DFT results

Within ωB97X-D3(BJ), the transition state of the gas-phase oxygen transfer RuO4 + CO → RuO3 + CO2 (singlet path) (remark: spin-contaminated) is found to have a Ru-O distance (breaking bond) of 1.78 Å, a breaking-bond Ru-O MBO of 1.06, a forming C–O bond length of 1.76 Å and a Mayer bond order of the incipient C···O bond of 0.45.
Within ωB97X-D3(BJ), the O-atom transfer RuO4(g) + CO(g) → RuO3(g) + CO2(g) is found to have a length of the reacting Ru–O bond in the first reactant of 1.66 Å, a Mayer bond order of the reacting Ru-O bond in the first reactant of 1.58 and an atomic charge of Ru in the first reactant from Hirshfeld population analysis of 1.07 e.
the gas-phase reaction Ru(C2H5)Cp(CO)2 + Si(OH)4 → Ru(OSi(OH)3)(C2H5)(CO)2 + CpH (second reactant: a molecular model of a silanol, in a model with no Si-H; surface modeled: silica) was studied in ωB97X-V (remark: the new group bends back onto the metal, which a surface may not allow), where its r_Ru–O (new bond in product 1) equals 2.05 Å, its Mayer bond order (MBO) of the newly formed Ru–O bond in the first product equals 0.49 and its charge on Ru in the first product from Hirshfeld population analysis equals 0.42 e.
Within ωB97X-D3(BJ), gaseous RuO2I (name: iododioxoruthenium) is found to have a r(Ru-O) (center to ligand) of 1.642 Å, a Ru–I interatomic distance of 2.490 Å, a θ(I–Ru–O) of 115 ° and an O–Ru–O angle of 131 °.
Within ωB97X-D3(BJ), gaseous RuO2F⁻ (singlet, anion of: fluorodioxoruthenium) is found to have a r(Ru-O) (center to ligand) of 1.672 Å, a Ru–F interatomic distance of 1.951 Å, a narrowest F–Ru–O angle of 112 °, a maximum bond angle θ(F-Ru-O) of 113 ° and an O–Ru–O angle of 135 °.
Within ωB97X-D3(BJ), gaseous RuO2Br⁺ (triplet, cation of: bromodioxoruthenium) (remark: a ground state's spin is unsure) is found to have a r(Ru-O) (center to ligand) of 1.626 Å, a Ru–Br interatomic distance of 2.286 Å, a θ(Br–Ru–O) of 114 ° and an O–Ru–O angle of 128 °.
gaseous RuOF3 (name: trifluorooxoruthenium) was studied in ωB97X-D3(BJ), where its Ru–O interatomic distance equals 1.610 Å, its smallest ruthenium–fluorine internuclear separation (central atom to ligand) equals 1.834 Å, its longest Ru(center)–F(ligand) distance equals 1.845 Å, its smallest angle between two Ru–F bonds at the same Ru atom equals 92 °, its maximum bond angle θ(F-Ru-F) equals 109 ° and its narrowest F–Ru–O angle equals 112 °.
Within ωB97X-D3(BJ), gaseous Ru(OH)4⁻ (quartet, anion of: tetrahydroxoruthenium) is found to have a r(Ru-O) (center to ligand) of 1.952 Å, a smallest angle between two Ru–O bonds at the same Ru atom of 90 ° and a maximum bond angle θ(O-Ru-O) of 180 °.
gaseous RuOBr4⁺ (doublet, rearranged, cation of: tetrabromooxoruthenium) was studied in ωB97X-D3(BJ), where its Ru–O interatomic distance equals 1.605 Å and its d_min(Ru–Br) equals 2.293 Å.
the gas-phase protolysis Ru(dmpd)2 + HCOOH → Ru(HCOO)(dmpd) + Hdmpd (Hdmpd: 2,4-dimethyl-1,3-pentadiene, dmpd: 2,4-dimethylpentadienyl) was studied in ωB97X-D3(BJ), where its r_Ru–O (new bond in product 1) equals 2.13 Å, its Mayer bond order (MBO) of the newly formed Ru–O bond in the first product equals 0.79, its charge on Ru in the first product from Hirshfeld population analysis equals 0.43 e, its length of the newly formed H–C bond in the second product equals 1.10 Å and its MBO(H–C) for the new bond in the second product equals 0.96.
Within ωB97X-D3(BJ), gaseous RuOBr2⁻ (doublet, anion of: dibromooxoruthenium) is found to have a Ru–O interatomic distance of 1.637 Å, a r(Ru-Br) (center to ligand) of 2.424 Å, a Br–Ru–Br angle of 118 ° and a θ(Br–Ru–O) of 121 °.
gaseous RuO4 (name: ruthenium tetroxide) was studied in ωB97X-D3(BJ), where its r(Ru-O) (center to ligand) equals 1.656 Å and its O–Ru–O angle equals 109 °.
the gas-phase ligand exchange Ru(acac)2(CO)2 + SiH2Cl2 → Ru(acac)Cl(CO)2 + SiH2ClOC(CH3)(CHC(CH3)(O)) (acac: acetylacetonate) was studied in ωB97X-D3(BJ), where its length of the reacting Ru–O bond in the first reactant equals 2.05 Å, its Mayer bond order of the reacting Ru-O bond in the first reactant equals 0.96, its atomic charge of Ru in the first reactant from Hirshfeld population analysis equals 0.45 e, its length of the reacting Si–Cl bond in the second reactant equals 2.04 Å, its Mayer's bond order for the reacting silicon-chlorine bond in the second-listed reactant equals 1.18 and its silicon partial charge in reactant 2 (Hirshfeld scheme) equals 0.35 e.
Within r2SCAN meta-GGA, the Ru_Cu + O_i defect complex in cubic Cu [No. 225] (periodic simulation cell of 108 sites) is found to have a Ru–O distance in the lowest-energy configuration found of 2.00 Å.
gaseous RuOF3⁺ (triplet, cation of: trifluorooxoruthenium) was studied in ωB97X-D3(BJ), where its Ru–O interatomic distance equals 1.597 Å, its r(Ru-F) (center to ligand) equals 1.772 Å, its F–Ru–F angle equals 103 ° and its θ(F–Ru–O) equals 115 °.
Within ωB97X-D3(BJ), gaseous RuOBr⁻ (quintet, anion of: bromooxoruthenium) is found to have a Ru–O interatomic distance of 1.754 Å, a Ru–Br interatomic distance of 2.552 Å and a θ(Br–Ru–O) of 180 °.
gaseous Ru(acac)2⁺ (quartet, cation of: bis(acetylacetonato)ruthenium) was studied in ωB97X-D3(BJ), where its r(Ru-O) (center to ligand) equals 1.940 Å, its smallest angle between two Ru–O bonds at the same Ru atom equals 88 ° and its maximum bond angle θ(O-Ru-O) equals 180 °.
gaseous RuOF4⁻ (doublet, anion of: tetrafluorooxoruthenium) was studied in ωB97X-D3(BJ) (remark: a ground state's spin is unsure), where its Ru–O interatomic distance equals 1.638 Å, its smallest ruthenium–fluorine internuclear separation (central atom to ligand) equals 1.854 Å, its longest Ru(center)–F(ligand) distance equals 1.945 Å, its smallest angle between two Ru–F bonds at the same Ru atom equals 87 °, its maximum bond angle θ(F-Ru-F) equals 169 ° and its narrowest F–Ru–O angle equals 96 °.